Calculated properties

| Formula | Case | Functional | Remark | E_ads (negative for stable adsorption) [eV] |
|---|---|---|---|---|
| O₃-adsorbed slab of hydroxylated tetragonal SrTiO₃(001), SrO-ended, with 3.3/nm² OH bridging pairs of Sr and 3.3/nm² lattice OH | molecular adsorption, coverage 0.83 nm⁻² | RPBE-D3//r2SCAN+rVV10 | not checked against measurements; the gap nearly closes, so it's sensitive to the cell and method; the real surface's reconstruction is left out; the surface is metastable, as it has a lower form; at best metastable, as a reacted form is lower in r2SCAN+rVV10 | -0.65 |
| adsorbed SiH₃(NiPr₂) on bare Al(111) | molecular adsorption, coverage 0.91 nm⁻² | vdW-DF2 | the same calculation in r2SCAN+rVV10 missed its lab check | -0.44 |